Computed values

Q: What does r2SCAN meta-GGA give for B on C's site next to Ge on C's site in C (Fd-3m) (in its lowest form at each charge) (remark: the pair may not be bound)?
A: The (−/0) acceptor level above the valence band is 1.15 eV, the pressure coefficient of the (0/-1) charge transition level with respect to the valence band edge is 2 meV/GPa and the pressure coefficient of the (0/-1) transition level relative to the conduction band, as depth below the CBM is 3 meV/GPa.

Task: estimate the HSE06 hybrid DFT result for Zn-site Ru in ordered Mg₀.₁₂₅Zn₀.₈₇₅Se (F4̄3m) (ordered alloy, Wyckoff position 4b, coordinated by 4 Se at an average distance of 2.47 Å) (remark: less sure for a partly filled d or f shell; the host's gap may be too narrow).
Answer: (+/2+) double donor level above the valence band 0.40 eV, (+/2+) double donor level below the conduction band 2.09 eV, (0/+) donor level above the valence band 0.81 eV, (0/+) donor level below the conduction band 1.69 eV, (−/0) acceptor level above the valence band 1.88 eV and (−/0) acceptor level below the conduction band 0.62 eV

Task: estimate the HISS result for Si-site Zr next to Si-site Al in α-quartz SiO₂ (P3₂21) (total magnetization (μB): 2 for q = +1, 1 for q = 0, metastable minimum for q = 0) (remark: it has rearranged away from the named sites; the same atoms are lower as another defect; this method missed its lab check).
Answer: (0/+) donor level above the valence band 0.96 eV and (0/+) donor level below the conduction band 8.01 eV

Q: What does r2SCAN meta-GGA give for Si-site P next to O-site F in zircon-type HfSiO₄ (lowest-energy structure taken separately for each charge) (remark: not checked against measurements)?
A: The (4−/0) transition level above the valence band is 5.35 eV, the pressure coefficient of the (0/-4) charge transition level with respect to the valence band edge is 23 meV/GPa and the pressure coefficient of the (0/-4) transition level relative to the conduction band, as depth below the CBM is 2 meV/GPa.

Q: What does HSE06 hybrid DFT give for free-standing 1T-ZrSe₂ monolayer with Si at the Se site (remark: a shallow level, mostly set by the cell's size; depends on the cell's size; such values missed their lab check)?
A: The (+/2+) double donor level above the valence band is 0.76 eV, the (+/2+) double donor level below the conduction band is 0.44 eV and the vacuum-referenced (+2/+1) charge transition level is -5.42 eV.

Task: estimate the DD-RSH-CAM result for interstitial Cr in HfZrO4 (P21) (an ordered alloy) (remark: a lower state may be missing; less sure for a partly filled d or f shell; a charge may not be stable; this method missed its lab check).
Answer: (−/0) acceptor level above the valence band 5.81 eV, (−/0) acceptor level below the conduction band 0.91 eV, (2−/−) double acceptor level above the valence band 5.96 eV and (2−/−) double acceptor level below the conduction band 0.76 eV

Task: estimate the HSE06 hybrid DFT result for Hf-site Si next to Hf-site Nb in monoclinic HfO₂ (P2₁/c) (spin state with total moment 0 μB for defect charge +1 and 1 μB for defect charge 0).
Answer: (0/+) donor level above the valence band 4.07 eV and (0/+) donor level below the conduction band 1.65 eV

Task: estimate the HSE06 hybrid DFT result for Zr-site Y next to Zr-site Y in monoclinic ZrO₂ (lowest-energy structure taken separately for each charge) (remark: the pair may not be bound; its two charges lie on unlike sites or axes; not checked against measurements).
Answer: (2−/0) transition level above the valence band 1.17 eV, pressure coefficient of the (0/-2) charge transition level with respect to the valence band edge 5 meV/GPa and pressure coefficient of the (0/-2) transition level relative to the conduction band, as depth below the CBM -8 meV/GPa